First-principles data

Rh5Ge2Si (Pbam) was studied in r²SCAN, where its mean Bader charge (Rh) equals -0.44 e, its mean Bader charge (Ge) equals 0.52 e and its mean Bader charge (Si) equals 1.18 e.
PtAu<sub>15</sub> (No. 187) was studied in r²SCAN, where its mean Bader charge (Pt) equals -0.13 e and its mean Bader charge (Au) equals 0.01 e.
Within r²SCAN, La4Sn5Si2 (P2/m) is found to have a mean Bader charge (La) of 1.40 e, a mean Bader charge (Sn) of -0.72 e and a mean Bader charge (Si) of -0.98 e.
Within r²SCAN, LaTcNiSi2 (I-4m2) is found to have a mean Bader charge (La) of 1.53 e, a mean Bader charge (Tc) of -0.77 e, a mean Bader charge (Ni) of -0.42 e and a mean Bader charge (Si) of -0.17 e.
TiFe<sub>4</sub>Al<sub>8</sub> (No. 139) was studied in r²SCAN, where its mean Bader charge (Ti) equals 1.25 e, its mean Bader charge (Fe) equals -2.60 e and its mean Bader charge (Al) equals 1.14 e.
Au8In2Si (Cm) was studied in r²SCAN, where its mean Bader charge (Au) equals -0.36 e, its mean Bader charge (In) equals 0.86 e and its mean Bader charge (Si) equals 1.14 e.
β-Mn-type Mo<sub>3</sub>Re<sub>2</sub>C was studied in r²SCAN, where its mean Bader charge (Mo) equals 0.82 e, its mean Bader charge (Re) equals -0.47 e and its mean Bader charge (C) equals -1.51 e.
Within r²SCAN+rVV10, Ba<sub>2</sub>PtSb<sub>2</sub> (No. 12) is found to have a mean Bader charge (Ba) of 1.30 e, a mean Bader charge (Pt) of -1.12 e and a mean Bader charge (Sb) of -0.74 e.
Within r²SCAN, HfZrN (No. 156) is found to have a mean Bader charge (Hf) of 0.85 e, a mean Bader charge (Zr) of 1.21 e and a mean Bader charge (N) of -1.96 e.
BaWTeO<sub>5</sub>F<sub>2</sub> (No. 14) was studied in r²SCAN, where its mean Bader charge (Ba) equals 1.75 e, its mean Bader charge (W) equals 3.11 e, its mean Bader charge (Te) equals 2.50 e, its mean Bader charge (O) equals -1.15 e and its mean Bader charge (F) equals -0.79 e.
ordered Rb1.5Li0.5USe3 (C2/m, No. 12) was studied in r²SCAN+rVV10, where its mean Bader charge (Rb) equals 0.79 e, its mean Bader charge (Li) equals 0.92 e, its mean Bader charge (U) equals 1.98 e and its mean Bader charge (Se) equals -1.21 e.
Within r²SCAN, AuZn<sub>3</sub> (No. 59) is found to have a mean Bader charge (Au) of -0.93 e and a mean Bader charge (Zn) of 0.31 e.
Gd5Sn4 (Pnma) was studied in r²SCAN, where its mean Bader charge (Gd) equals 1.34 e and its mean Bader charge (Sn) equals -1.67 e.
Ru<sub>2</sub>RhAl<sub>3</sub> (No. 123) was studied in r²SCAN, where its mean Bader charge (Ru) equals -2.16 e, its mean Bader charge (Rh) equals -1.91 e and its mean Bader charge (Al) equals 2.08 e.
Within r²SCAN, Sr<sub>2</sub>ZnGa<sub>4</sub>Ge<sub>3</sub> (No. 115) is found to have a mean Bader charge (Sr) of 1.40 e, a mean Bader charge (Zn) of -0.27 e, a mean Bader charge (Ga) of -0.10 e and a mean Bader charge (Ge) of -0.71 e.
Within r²SCAN+rVV10, Ba2BiSnS5 (Cmc21) is found to have a mean Bader charge (Ba) of 1.51 e, a mean Bader charge (Bi) of 1.26 e, a mean Bader charge (Sn) of 1.27 e and a mean Bader charge (S) of -1.11 e.
Within r²SCAN+rVV10, C14H10N6S4Zn (P21212) is found to have a mean Bader charge (Zn) of 1.38 e, a mean Bader charge (C) of 0.31 e, a mean Bader charge (N) of -1.42 e, a mean Bader charge (H) of 0.22 e and a mean Bader charge (S) of 0.17 e.
Within r²SCAN, Y2Cu5Ga5 (Pmmm) is found to have a mean Bader charge (Y) of 1.66 e, a mean Bader charge (Cu) of -0.44 e and a mean Bader charge (Ga) of -0.22 e.
Within r²SCAN, Ca<sub>2</sub>Pt<sub>5</sub>Au<sub>5</sub> (No. 47) is found to have a mean Bader charge (Ca) of 1.54 e, a mean Bader charge (Pt) of -0.34 e and a mean Bader charge (Au) of -0.28 e.
Within r²SCAN, LaYCu2GeSi (P3m1) is found to have a mean Bader charge (La) of 1.53 e, a mean Bader charge (Y) of 1.75 e, a mean Bader charge (Cu) of -0.50 e, a mean Bader charge (Ge) of -1.16 e and a mean Bader charge (Si) of -1.11 e.
Within r²SCAN, Y<sub>2</sub>WRu<sub>5</sub>B<sub>2</sub> (No. 127) is found to have a mean Bader charge (Y) of 1.62 e, a mean Bader charge (W) of 0.62 e, a mean Bader charge (Ru) of -0.61 e and a mean Bader charge (B) of -0.40 e.
Dy<sub>4</sub>NiGa<sub>12</sub> (No. 229) was studied in r²SCAN, where its mean Bader charge (Dy) equals 1.41 e, its mean Bader charge (Ni) equals -0.47 e and its mean Bader charge (Ga) equals -0.43 e.
Within r²SCAN+rVV10, Rb<sub>2</sub>HgTcCl<sub>6</sub> (No. 12) is found to have a mean Bader charge (Rb) of 0.88 e, a mean Bader charge (Hg) of 0.02 e, a mean Bader charge (Tc) of 1.72 e and a mean Bader charge (Cl) of -0.58 e.
SrRhAl<sub>2</sub> (No. 63) was studied in r²SCAN, where its mean Bader charge (Sr) equals 1.33 e, its mean Bader charge (Rh) equals -3.52 e and its mean Bader charge (Al) equals 1.09 e.
Y<sub>6</sub>PdS<sub>4</sub> (No. 63) was studied in r²SCAN, where its mean Bader charge (Y) equals 1.60 e, its mean Bader charge (Pd) equals -2.73 e and its mean Bader charge (S) equals -1.71 e.
SrCa<sub>2</sub>(TeO<sub>3</sub>)<sub>3</sub> (No. 4) was studied in r²SCAN, where its mean Bader charge (Sr) equals 1.66 e, its mean Bader charge (Ca) equals 1.65 e, its mean Bader charge (Te) equals 2.26 e and its mean Bader charge (O) equals -1.30 e.
Within r²SCAN, ScTi<sub>5</sub>Pd<sub>6</sub> (No. 71) is found to have a mean Bader charge (Sc) of 1.56 e, a mean Bader charge (Ti) of 1.24 e and a mean Bader charge (Pd) of -1.29 e.
Ni<sub>3</sub>Pb<sub>2</sub>S<sub>2</sub> (No. 166) was studied in r²SCAN, where its mean Bader charge (Ni) equals 0.16 e, its mean Bader charge (Pb) equals 0.56 e and its mean Bader charge (S) equals -0.80 e.
GdNiAl<sub>4</sub>Ge<sub>2</sub> (No. 166) was studied in r²SCAN, where its mean Bader charge (Gd) equals 1.56 e, its mean Bader charge (Ni) equals -3.76 e, its mean Bader charge (Al) equals 1.70 e and its mean Bader charge (Ge) equals -2.31 e.
Ti<sub>3</sub>Ta<sub>3</sub>Ge<sub>4</sub> (No. 38) was studied in r²SCAN, where its mean Bader charge (Ti) equals 1.25 e, its mean Bader charge (Ta) equals 0.55 e and its mean Bader charge (Ge) equals -1.35 e.
Within r²SCAN, Ta<sub>2</sub>NiAl (No. 99) is found to have a mean Bader charge (Ta) of 0.19 e, a mean Bader charge (Ni) of -1.51 e and a mean Bader charge (Al) of 1.12 e.
La<sub>2</sub>Cu<sub>5</sub>Si<sub>3</sub> (No. 72) was studied in r²SCAN, where its mean Bader charge (La) equals 1.55 e, its mean Bader charge (Cu) equals -0.37 e and its mean Bader charge (Si) equals -0.42 e.